Computed values

Formula, Space group, Case, Theory, Remark, Result
Ca₃PClIBr, "Pmmm, orthorhombic", -, DFT-PBEsol, -, K0 39 GPa
MnPd₁₀(001) surface, "C2/m, monoclinic", 11.8 Å film, GAM, doubtful: it includes the strain energy of another functional's geometry, specific surface energy 1.36 J m⁻²